formula; space group; system; functional; mean density of states in a window of roughly ±0.2 eV centred on E_F [states/eV per atom]
YRuSn2(001) surface; Cmcm; slab thickness = 14.7 Å; MS0; 0.502